DFT results

pristine RuAl(110), surface Ru atom (bonded to H, 6 Al and 4 Ru; level with the adsorbate-free surface's top heavy atom) beside reacted HCl (split into Cl (on Al and Ru) and H (on Ru)), 1.00 nm⁻² coverage
functional: RPBE ΔSCF on r2SCAN+rVV10 geometries
remark: its lab check passed, but had no case like this; its calibration, in a metal, may not carry over; other products may be lower
binding energy Eb of the ruthenium 3d5/2 level with respect to the Fermi energy after calibration to one experimental line: 278.64 eV

adsorbate-free Ru (0001) facet, surface Ru atom (bonded to 9 Ru, and to Cl and Si of the adsorbate; level with the adsorbate-free surface's top heavy atom) beside intact adsorbed SiCl2, 0.99 nm⁻² coverage
functional: r2SCAN ΔSCF on r2SCAN+rVV10 geometries
remark: its lab check passed, but had no case like this; at best metastable, as a reacted form is lower
binding energy Eb of the ruthenium 3d5/2 level with respect to the Fermi energy after calibration to one experimental line: 279.76 eV
binding energy offset of the ruthenium 3d5/2 photoemission peak from the substrate's own peak: -0.24 eV
Ru 3d5/2 CLS in the initial-state approximation, relative to the substrate peak: -0.19 eV
core-hole screening contribution to the Ru 3d5/2 BE shift relative to the substrate signal: -0.05 eV